With LDA, we obtain for trigonal SnVS₂Se₂ (space group P3m1) (+2.25% (0001) biaxial strain, out-of-plane dimension fixed) a net spin moment of 0.17 Bohr magnetons per atom.
Calculations on trigonal rubidium iridium fluoride (Rb₂IrF₆) (space group P-3m1) with PBEsol yield a net spin moment of 0.11 Bohr magnetons per atom.